[B3LYP-D4/C-PCM] aqueous cleavage of the Zn-O bond of Zn(OH)(H2O)2-OSn(OH)3 (a cluster model of an oxide of In, Ga, Zn or Sn, such as IGZO or ITO) by acid hydrolysis with H3O⁺, 3 further explicit waters, etchant at 1 mol/L, hydrolysis (remark: this method missed its lab check; a structure keeps a stray imaginary mode; the metal has fewer neighbors than in many solids, so may react far more easily than its film; the metal may hold too few waters; ωB97M-V's barriers on metals are below measured ones; forms with a further bridge, which can be much lower, were left out): Gibbs free energy at 25 °C of the upper point relative to the lower point (points taken from the ωB97M-V barrier) = 32.8 kJ mol⁻¹
[r²SCAN] 4H-SiC, Ti_Si–Nᵢ complex, 4H polytype, charge -1, Cs symmetry, local vibrational mode: the 3rd highest of 4, mostly of atoms other than the defect's N: squared amplitude of the normalized mass-weighted eigenvector on a C atom 1.38 Å from the defect N = 0.76, squared amplitude of the normalized mass-weighted eigenvector on a nearby Si atom (larger value of 2 such atoms) = 0.10, normalised kinetic energy distribution (KED) weight of the Si atom contributing less to the mode out of 2 nearby = 0.09
[HSE06 ΔSCF on r2SCAN+rVV10 geometries] amorphous SiO₂ with 4.1 OH groups/nm², N atom (in C8H26N4Zr; bonded to 2 C and Zr; one of 2 alike) of reacted Zr(NMe2)4 (turned into C8H26N4Zr (with H2 from the slab, on O)), coverage 0.69 per nm² (remark: not checked against measurements; one small patch, and a learned potential made the glass; the surface is metastable, as it has a lower form; other products may be lower): N 1s binding energy shift with respect to N bound to 2 C and one Zr in gas-phase TDMAZr = 0.49 eV
[r²SCAN] H impurity at the Sigma 3 (112) symmetric tilt boundary about [11̄0] in bcc W, one solute atom per 0.74 nm² (remark: not checked against measurements): free surface segregation energy E_seg (bulk W interstitial reference, most stable site on either fracture surface, exothermic negative) = -2.01 eV
[harmonic transition-state theory on optB88-vdW//rev-vdW-DF2] Mo(CO)₅(a) → Mo(CO)₄(a) + CO(a) on the molybdenum (111) surface (remark: the same calculation in rev-vdW-DF2 missed its lab check on barriers): log10 k_fwd (s⁻¹) at 200 °C = 11.7, log10 k_fwd (s⁻¹) at 300 °C = 11.9, log10 k_fwd (s⁻¹) at 400 °C = 12.0, log10 of the reverse rate coefficient in s⁻¹ per surface site at 300 °C, for unit coverages of the reacting species = 3.3
[r2SCAN ΔSCF on r2SCAN+rVV10 geometries] surface-hydroxylated m-HfO₂(1̄11) (2.3 OH_t and 2.3 OH_br per nm²), surface Hf atom (bonded to 6 O, and to Br of the adsorbate; 1.5 Å below the adsorbate-free surface's top heavy atom) beside the adsorbed product of the step O-HfBr3* + H2O → O-HfBr2(OH)* + HBr (earlier: HfBr4 binds at O-H and loses Br as HBr), coverage 0.76 per nm² (remark: its lab check passed, but had no case like this; its calibration, in a metal, may not carry over; the product may have lower forms; less sure for a transition metal in a compound): Hf 4f7/2 core-electron binding energy (CEBE) from the adsorbate-free substrate's vacuum level on a scale anchored to one measured line = 21.84 eV
[DD-PBE0] an interstitial N2 molecule in amorphous Ga-Zn oxide (Ga:Zn = 5:1), at a site beside a void where it rests at charge 0 as an N2 molecule, with N bonded to no metal, and N bonded to no metal, Fermi level at the conduction band minimum, against N2 gas (remark: a learned potential made the glass; not checked against measurements; without dispersion; one site in one model): energy of formation for charge state 0 = 1.04 eV
[binary-encounter-Bethe (BEB) theory on Hartree-Fock orbitals with an ωB97M-V threshold] gaseous H2, name: hydrogen (remark: not checked against measurements): total electron impact ionisation cross-section at 500 eV = 0.380 Å², total electron impact ionisation cross-section at 1000 eV = 0.227 Å²
[PBE0-D3(BJ)/SMD//B3LYP-D4] the aqueous cleavage of the Si-O bond of SiF3-OSi(OH)3 (a cluster model of SiO2) by HF2⁻ with NH4⁺, 3 further explicit waters, etchant at 1 mol/L, its parts already together, associative path (remark: this method missed its lab check; in ωB97M-V/SMD it lies below a neighboring minimum, so is no barrier from that side): Gibbs free energy change at 25 °C from the isolated reactants to the third transition state (transfer of hydrogen) = -23.9 kJ mol⁻¹
[optB88-vdW//rev-vdW-DF2] the reaction CH3CH(CH3)CHC(CH3)CH3* → CH3C(CH3)CHC(CH3)CH3* + H* on Ru(10-11) (remark: the same calculation in rev-vdW-DF2 missed its lab check): activation energy (Ea) relative to the adsorbed reactant state = 0.26 eV, apparent activation barrier, referenced to the gas-phase reactant = -1.21 eV
[ωB97M-V//ωB97X-D3(BJ)] reactant-complex minimum on the gas-phase potential energy surface for the oxidative addition IrH(CO)₃ + NH₃ → IrH₂(NH₂)(CO)₃, singlet (remark: not checked against measurements): ΔH_298 with respect to the isolated reactants = -36.8 kJ mol⁻¹
[LAK on r2SCAN geometries] Ga-Zn-O in the amorphous phase (Ga:Zn at. ratio 2:1), O atom (bonded to 3 Ga at 1.85 to 2.20 Å), defect-free, quenched sample 2 (remark: such values missed their lab check; a learned potential made the glass): ¹⁷O quadrupole coupling constant (C_Q) = 4.32 MHz
[r2SCAN + a Boltzmann size-effect model] MgCuSn (space group F4̄3m), (110) top surface, current in that plane and perpendicular to [1-10], single crystal with fully diffuse surfaces (remark: not checked against measurements; its bulk resistivity comes from a calculation that missed its lab check): ρ_film (5 nm, 295 K) = 13.8 micro-ohm cm, ρ_film (10 nm, 295 K) = 10.2 micro-ohm cm, ρ_film (20 nm, 295 K) = 8.12 micro-ohm cm
[ωB97X-D3(BJ)] gaseous MgF2⁺, doublet, cation of: magnesium difluoride: Mg–F distance (center to ligand) = 1.822 Å, θ(F–Mg–F) = 68 °
[LAK on r2SCAN geometries] In-Ga-O in the amorphous phase (In:Ga at. ratio 1:2), O atom (neighbours Ga at 1.84 Å (which has 3 O), Ga at 1.94 Å (5 O), Ga at 2.04 Å (5 O); 3.88 Å from the defect) at an O vacancy holding one H (charge 0; as H on metal; the missing O was bonded to 3 In and 1 Ga; nearest metals Ga at 1.8 Å, In at 2.2 Å, In at 2.4 Å, In at 2.8 Å and Ga at 3.0 Å) (remark: a learned potential made the glass; this form is never the stable one in HSE06): s contribution to the local spin moment in the PAW sphere = 0.008 electrons, atomic p spin population (PAW sphere) = 0.084 electrons
[RPBE//rev-vdW-DF2] CH3NCCH2 adsorbed on Al-terminated RuAl(100) (remark: the same calculation in rev-vdW-DF2 missed its lab check on binding energies): free energy of adsorption with harmonic vibrational contributions at 200 °C and 10 Pa = -0.16 eV, free energy of adsorption with harmonic vibrational contributions at 300 °C and 10 Pa = 0.14 eV, free energy of adsorption with harmonic vibrational contributions at 400 °C and 10 Pa = 0.43 eV
[rev-vdW-DF2//r2SCAN+rVV10] Re(0001) at a terrace loading of 3.8 F/nm², etch step *ReF + *F → ReF2(g) (the Re is an adatom, and takes F from the terrace), 1.05 nm² cell (remark: not checked against measurements; the open-shell product is less sure): overall activation energy with desorption included, taken as the largest climb from any state to a later one = 5.70 eV
[ωB97M-V//r2SCAN+rVV10] bulk Ga2O3 (space group C2/m), etch reaction 1/2 Ga2O3(s) + 3 HCl(g) + 2 PMe3(g) → GaCl3(PMe3)2(g) + 1.5 H2O(g) (remark: only r2SCAN+rVV10 has a lab check's verdict): total reaction energy per atom removed = -2.18 eV
[r²SCAN] amorphous In-Ga-Zn oxide (In:Ga:Zn = 2:1:1), O atom (bonded to 1 In and 2 Ga; 3.89 Å from the defect) at an O vacancy holding two H (charge +2; as one H on metal and a hydroxyl; the missing O was bonded to 3 In and 1 Zn; nearest metals Zn at 1.8 Å, In at 2.1 Å, In at 2.4 Å, In at 2.4 Å and Ga at 3.8 Å) (remark: not checked against measurements; a learned potential made the glass; without the cell's charged background, about 0.2 eV higher per unit of positive charge; with the core hole its sign may differ): initial-state O 1s core-level binding energy shift relative to the O average in the defect-free film = 0.31 eV, O 1s binding energy shift in the initial-state approximation, relative to the same atom without the defect = 0.12 eV
[r²SCAN] LaAu (space group Cmcm), r2SCAN structure, axes a < c < b: product of bulk resistivity and electron mean free path for current along a, with constant mean free path = 14.8 ×10⁻¹⁶ Ω m², b-axis ρ₀λ figure of merit in the constant-mean-free-path approximation = 17.3 ×10⁻¹⁶ Ω m², resistivity–mean free path product for transport along c, constant-λ approximation = 17.2 ×10⁻¹⁶ Ω m², resistivity-mean free path product ρλ in the constant-λ approximation (from the orientationally averaged conductivity) = 16.4 ×10⁻¹⁶ Ω m²
[r2SCAN on HSE06 geometries] GaN, Nᵢ center, charge 0, spin 1/2, about Cs symmetry, nucleus: Ga with 4 N at 1.92 to 1.95 Å, 4.56 Å from the atom with the most spin, mean of 2 alike (remark: the isotropic part lacks core polarization; in a test radical the isotropic part was over 25% off the all-electron value): isotropic hf interaction constant a of ⁶⁹Ga = 10.3 MHz, ⁶⁹Ga anisotropic hyperfine parameter b (A∥ = a + 2b) = 1.26 MHz
[B2GP-PLYP-D3(BJ)//ωB97X-D3(BJ)] electron ionization of gaseous PI with loss of a neutral iodine atom to leave P⁺ + 2e⁻ (remark: not checked against measurements): thermodynamic threshold (T = 0 K) = 12.47 eV
[ωB97M-V/SMD//B3LYP-D4] the fifth intermediate in the aqueous cleavage of the Si-N bond of Si(OSiH3)(NH2)2-NHSiH3 (a cluster model of silicon oxynitride) by acid hydrolysis with H3O⁺, 3 further explicit waters, etchant at 1 mol/L, associative path; at this point: adduct: Wiberg bond index of the Si–N bond to the leaving group = 0.45, intrinsic atomic orbital (IAO) charge on the Si center = 1.77 e, IAO partial charge of the leaving nitrogen atom = -0.93 e
[PBE0-D3(BJ)//ωB97X-D3(BJ)] the gas-phase dissociative electron attachment e⁻ + SiCl(OMe)3 → SiCl(OMe)2 + OCH3⁻ (remark: not checked against measurements): thermodynamic threshold (T = 0 K) = 3.56 eV
[transition-state theory on ωB97M(2)//PBE0-D3(BJ)] the gas-phase reaction SiH2Me2 → SiMe2 + H2 (remark: not checked against measurements): base-10 logarithm of the high-pressure limiting rate constant (in s⁻¹) at 200 °C = -17.8, base-10 logarithm of the high-pressure limiting rate constant (in s⁻¹) at 300 °C = -12.3, base-10 logarithm of the high-pressure limiting rate constant (in s⁻¹) at 400 °C = -8.5
[DD-PBE0 on r2SCAN geometries] an extra Ni atom in amorphous Si3N4, charge +1, mean over cells (remark: not checked against measurements; a learned potential made the glass; the guest binds to a flaw of the glass in some cells; a lower path may be missing): barrier for 10 Å migration out of its deepest site = 2.48 eV
[HISS + transition-state theory with r2SCAN prefactors] oxygen vacancy, amorphous InGaZnO₄, 3 K/ps cooling (remark: a learned potential made the glass; not checked against measurements): σ(Ea) of the defect diffusivity across samples, q = +2, T = 100–400 °C = 0.19 eV
[transition-state theory on CCSD(T)//PBE0-D3(BJ)] gas-phase reaction Ga(iBu)3 → GaH(iBu)2 + Me2C=CH2 (remark: not checked against measurements): base-10 logarithm of the high-pressure limiting rate constant (in s⁻¹) at 200 °C = -1.4, base-10 logarithm of the high-pressure limiting rate constant (in s⁻¹) at 300 °C = 1.2, base-10 logarithm of the high-pressure limiting rate constant (in s⁻¹) at 400 °C = 3.1
[transition-state theory on optB88-vdW//r2SCAN+rVV10] amorphous Al2O3 with 7.2 OH per nm², reaction [C8H17S]* + MoCl5 → Cl* + [C8H17S]MoCl4 at a full inhibitor layer of 1-octanethiol (bound by OctSH + OH* → C8H17S* + H2O; 4.5 per nm²), less one molecule per cell,, 1.11 nm² cell, gas at 10 Pa (remark: not checked against measurements; from a constrained structure, not a true saddle; in the adsorbed product the ligand only bridges to the surface; one patch of a glass that a learned potential made; the slab has a lower form; the true top may be higher; with estimated vibrations): log10 kr (reverse reaction, kr in s⁻¹) at 400 °C = 7.1
[rev-vdW-DF2] elementary step *AlCl → *Al + *Cl on Ir(111): stretched Al-Cl bond length in the TS geometry (bond breaking) = 3.71 Å, magnitude of the TS imaginary frequency with the slab atoms held fixed = 53 1/cm, q_ads(TS), net Bader charge = 0.96 e, ZPVE correction to the forward barrier height = -0.01 eV
[r2SCAN-D4//ωB97X-D3(BJ)] gas-phase dissociation HfCp(NMe2)3 → Hf(NMe2)3 + Cp (remark: not checked against measurements): bond dissociation energy D_0 = 4.12 eV
[PBE0-D3(BJ)//ωB97X-D3(BJ)] gas-phase dissociative electron attachment e⁻ + WCp2H → WCpH⁻ + Cp (remark: not checked against measurements): thermodynamic threshold (T = 0 K) = 4.67 eV